We ran HSE06 (relaxed in HSE06) on an O vacancy holding two H in amorphous In-Ga-Zn oxide (In:Ga:Zn = 1:2:1) (avg. over sites) (remark: a learned potential made the glass; not checked against measurements; the RPA puts such levels lower in energy) and found that its transition level below conduction band (+2/0) is -0.49 eV and its transition level below conduction band (+2/0, after any downhill hop at each charge) is -0.38 eV.
We ran vdW-DF2 on AlMe3 adsorbed on bare ZrN(100) (coverage 0.73 per nm², intact) (remark: the same calculation in r2SCAN+rVV10 missed its lab check) and found that its adsorption energy (against half a free Al2Me6 molecule) is -1.42 eV.
When the aqueous conversion of [TiO(C2H6O7P2)(H2O)3] (distorted octahedral, singlet, ligand bound by 2 phosphoryl O, protonated at alcohol O and phosphoryl O ×2) to [Ti(C2H6O7P2)(OH)2(H2O)2] (octahedral, singlet, ligand bound by 2 phosphoryl O, protonated at alcohol O and phosphoryl O ×2) (balanced by liquid water; ligand, in any protonation state: 1-hydroxyethane-1,1-diphosphonate) is calculated with LC-ωPBE-D3(BJ)/SMD//B3LYP-D4 with no outer waters (remark: not checked against measurements), the standard Gibbs energy change at 25 °C is 20.0 kJ/mol.
When (3-aminopropyl)triethoxysilane adsorbed on hydroxylated α-Al2O3(0001), with 15.3 bridging OH per nm² (molecular adsorption, coverage 0.73 nm⁻²) is calculated with r²SCAN+rVV10, the net Bader charge on the adsorbate is 0.04 e and the vacuum level shift on adsorption is -0.53 eV.
When an In atom (bonded to 5 O at 2.07 to 2.18 Å) in a-InGaZnO$_4$ at a low density of 5.53 g/cm³ (no defects, quench #7) is calculated with HSE06 on r²SCAN geometries (remark: such values missed their lab check, which had only other elements; a learned potential made the glass), the quadrupole coupling C_Q of ¹¹⁵In is 301 MHz.
We ran LAK ΔSCF on r²SCAN geometries on an In atom (with a share of the trapped electrons; neighbours O at 2.24, 2.30, 2.51 and 2.54 Å; nearest metal Ga at 3.23 Å; 3.88 Å from the defect) at interstitial H (charge -1; as a hydroxyl; nearest metals Ga at 2.4 Å, In at 2.6 Å, In at 2.7 Å, Ga at 2.8 Å and Ga at 2.9 Å) in indium gallium oxide (amorphous, 1 In per 1 Ga) (remark: not checked against measurements; a learned potential made the glass; the structure isn't a minimum in HSE06; metals trap two of the electrons, and in HSE06 such forms are almost never as stable as charge +1; includes a lasting rearrangement of the glass; without the cell's charged background, about 0.2 eV higher per unit of positive charge) and found that its core-level In 3d binding-energy shift (relative to its element's mean in the defect-free film) is -0.17 eV.
When the prereaction complex for the ligand exchange MoO$_2$F$_2$(g) + AlI$_3$(g) → MoO$_2$FI(g) + AlFI$_2$(g) (multiplicity = 1) is calculated with r²SCAN-D4//ωB97X-D3(BJ) (remark: not checked against measurements), the enthalpy at 298 K relative to the separated reactants is -98.1 kJ/mol.
We ran rev-vdW-DF2 on atomic B adsorbed on Si-terminated tetragonal MoSi2(112) (remark: this method missed its lab check; the surface itself rearranges; an adsorbed atom has sunk below the surface) and found that its formation energy (against BH3(g) and H2(g)) is -0.60 eV.